At the r2SCAN+D4 level, a sheet of AsO2 [Pnma] (1 layer) shows an EA of 4.71 eV.

At the r2SCAN+rVV10 level, the (110) surface of Sc4AsSe4 [I4/m] (12.0 Å film) (remark: doubtful: it includes the strain energy of another functional's geometry) shows a surface energy σ of 1.10 J/m².

According to DFT (LDA), a neutral S-on-Mo antisite in WTiMo2S8 [Imm2] (24-atom cell) has a DOS within ~0.4 eV of E_F of 0.425 states/eV per atom.

At the rev-vdW-DF2 level, a (010) slab of BaSn5Te6 [No. 12] (6.8 Å thick film) (remark: doubtful: it includes the strain energy of another functional's geometry) shows a surface energy σ of 0.60 J/m².

According to DFT (r2SCAN), Ni3Si4Ti2 [No. 164] has a DOS within ~0.4 eV of E_F of 0.381 states/eV per atom.

At the DFT (r2SCAN) level, Sn substituting for P in MgZnSi2P4 [I-4] (1 in 16) shows a lattice parameter a of 5.568 Å, a c of 10.54 Å, an average nearest-neighbor distance at the 4-coordinate dopant site of 2.602 Å and a volumetric strain based on volume per atom of 2.511 %.

At the hybrid DFT (HSE06) level, a (110) slab of MoNi2Ti3 [No. 123] (8.7 Å thick film) shows an E_vac − E_F of 4.28 eV.

At the DFT (r2SCAN) level, the (100) surface of BaMg2As2 [I4/mmm] (12.9 Å film) shows a surface energy σ of 0.95 J/m².